- (110) sigma-OsW2 surface, slab: large: r2SCAN adsorption energy of H2O by r2SCAN -1.19 eV, adsorption energy of NH3 by r2SCAN -1.64 eV, adsorption energy of H2O less that of NH3 by r2SCAN 0.45 eV
- Co16OsPt15 [P4/mmm], (111) surface, slab: large: r2SCAN adsorption energy of H2O by r2SCAN -0.66 eV, adsorption energy of NH3 by r2SCAN -1.32 eV, adsorption energy of H2O less that of NH3 by r2SCAN 0.66 eV
- Rh5AgSn2 [C2/m]: r2SCAN adsorption energy of H2O by r2SCAN -0.47 eV, adsorption energy of NH3 by r2SCAN -0.85 eV, adsorption energy of H2O less that of NH3 by r2SCAN 0.38 eV
- orthorhombic SnRh2Ac [Cmcm], slab: large: r2SCAN (remark: −0.90 eV on another face) adsorption energy of H2O by r2SCAN -0.62 eV
- (001) orthorhombic Pt8Ni8B surface [Amm2]: r2SCAN adsorption energy of H2O by r2SCAN -0.55 eV
- (130) orthorhombic CuPt2B surface [Immm]: r2SCAN adsorption energy of H2O by r2SCAN -0.63 eV, adsorption energy of NH3 by r2SCAN -1.37 eV, adsorption energy of H2O less that of NH3 by r2SCAN 0.74 eV
- (010) orthorhombic Pt2CuO3 surface [Ama2]: r2SCAN adsorption energy of H2O by r2SCAN -1.39 eV, adsorption energy of NH3 by r2SCAN -1.68 eV, adsorption energy of H2O less that of NH3 by r2SCAN 0.29 eV
- (001) tetragonal ReW7Si4 surface [P4/mmm], slab: large: r2SCAN adsorption energy of H2O by r2SCAN -0.92 eV, adsorption energy of NH3 by r2SCAN -1.53 eV, adsorption energy of H2O less that of NH3 by r2SCAN 0.61 eV
- (10-10) gamma-molybdenum monocarbide surface [P-6m2], slab: large: r2SCAN adsorption energy of H2O by r2SCAN -1.04 eV, adsorption energy of NH3 by r2SCAN -1.14 eV, adsorption energy of H2O less that of NH3 by r2SCAN 0.10 eV
- Ta2W2Pt [P4/nmm], (001) surface, slab: large: r2SCAN adsorption energy of H2O by r2SCAN -0.53 eV, adsorption energy of NH3 by r2SCAN -1.02 eV, adsorption energy of H2O less that of NH3 by r2SCAN 0.49 eV
- (001) monoclinic Pt2IrMo surface [C2/m], slab: large: r2SCAN adsorption energy of H2O by r2SCAN -0.63 eV, adsorption energy of NH3 by r2SCAN -1.26 eV, adsorption energy of H2O less that of NH3 by r2SCAN 0.63 eV
- (0001) trigonal AlNi9Si2 surface [P-3m1], slab: large: r2SCAN adsorption energy of H2O by r2SCAN -0.42 eV, adsorption energy of NH3 by r2SCAN -0.88 eV, adsorption energy of H2O less that of NH3 by r2SCAN 0.46 eV
- B19 IrW, slab: large: r2SCAN adsorption energy of H2O by r2SCAN -0.47 eV, adsorption energy of NH3 by r2SCAN -0.92 eV, adsorption energy of H2O less that of NH3 by r2SCAN 0.45 eV
- D8m pentatungsten trisilicide, slab: large: r2SCAN adsorption energy of H2O by r2SCAN -0.95 eV
- (0001) rhombohedral Cu2Ti2P3 surface [R-3m], slab: large: r2SCAN adsorption energy of H2O by r2SCAN -0.43 eV
- (011) monoclinic AuPt5RhNi25Ge30BAs surface [Pm], slab: large: r2SCAN adsorption energy of H2O by r2SCAN -0.50 eV, adsorption energy of NH3 by r2SCAN -1.29 eV, adsorption energy of H2O less that of NH3 by r2SCAN 0.79 eV
- (0001) hexagonal CuIr surface [P6_3/mmc], slab: large: r2SCAN adsorption energy of H2O by r2SCAN -0.70 eV, adsorption energy of NH3 by r2SCAN -1.38 eV, adsorption energy of H2O less that of NH3 by r2SCAN 0.68 eV
- Ti3Cu2O [P4132], (110) surface: r2SCAN adsorption energy of H2O by r2SCAN -1.16 eV, adsorption energy of NH3 by r2SCAN -1.24 eV, adsorption energy of H2O less that of NH3 by r2SCAN 0.090 eV
- Re2FeNi12Rh8B6 [Fm-3m], (111) surface, slab: large: r2SCAN adsorption energy of H2O by r2SCAN -0.60 eV, adsorption energy of NH3 by r2SCAN -1.06 eV, adsorption energy of H2O less that of NH3 by r2SCAN 0.45 eV
- (001) monoclinic Au2Ni9O13 surface [Cm], slab: large: r2SCAN adsorption energy of H2O by r2SCAN -1.40 eV, adsorption energy of NH3 by r2SCAN -2.03 eV, adsorption energy of H2O less that of NH3 by r2SCAN 0.63 eV
- (010) orthorhombic Cu3Ir surface [Pnma], slab: large: r2SCAN adsorption energy of H2O by r2SCAN -0.46 eV
- PtRhO2 [R-3m], (10-14) surface, slab: large: r2SCAN adsorption energy of H2O by r2SCAN -0.60 eV, adsorption energy of NH3 by r2SCAN -1.19 eV, adsorption energy of H2O less that of NH3 by r2SCAN 0.59 eV